r2SCAN on HSE06 geometries predicts that the (N_O–F_O) defect complex in polar orthorhombic HfO2 (#29) (charge +1, spin 1/2, on the O site with 3 Hf at a mean 2.10 Å and the O site with 3 Hf at a mean 2.10 Å, about C1 symmetry, nucleus: Hf with 5 O at 2.03 to 2.20 Å, 1 N at 2.16 Å and 1 F at 2.34 Å, 2.16 Å from the atom with the most spin) (remark: the electron may be partly the host's own) has a net unpaired spin inside the atomic Voronoi polyhedron of -0.009 electrons.

r2SCAN on HSE06 geometries gives interstitial F paired with vanadium incorporated on the Si sublattice in 4H-CSi (4H polytype, charge +1, spin 1/2, on the quasi-cubic site of Si, about C1 symmetry, nucleus: V with 1 F at 1.85 Å, 4 C at 1.91 to 2.14 Å and 3 Si at 2.52 to 2.57 Å, part of the defect and with the most spin) a net unpaired spin inside the atomic Voronoi polyhedron of 0.903 electrons.